Computed values

Formula & Symmetry & Method & Mean atomic volume [Å^3/atom] \\
\hline
titanium gallium nitride (TiGa$_3$N$_4$) & Pm$\bar{3}$m, cubic & GFN1-xTB (tight binding) & 10.0 \\